Simulation summary

1. N vacancy near the SiO₂/GaN interface, polar faces of GaN, 1.3 Å deep in GaN, interface 1, Ga-face (0001) GaN/SiO₂: hybrid DFT (HSE06) (remark: one site in one model; shallow levels aren't counted; the defect moves or rebonds away from this site; includes a wider rearrangement of the stack; its rebonding leaves an atom further out short of a bond) lowest-energy charge state with the Fermi level at the GaN valence band edge 3 e, equilibrium charge state with EF at the conduction band edge of GaN -1 e
2. interstitial hydrogen close to the interface between Al₂O₃ and GaN(0001), defect 2.5 Å deep in GaN from interface 1, gallium face (0001) in contact with Al₂O₃, attached to 1 N when its charge is +1 and 2 Ga when it is -1: hybrid DFT (HSE06) (remark: one site in one model; shallow levels aren't counted; its depth differs with its charge) lowest-energy charge state with the Fermi level at the GaN valence band edge 1 e, equilibrium charge state with EF at the conduction band edge of GaN -1 e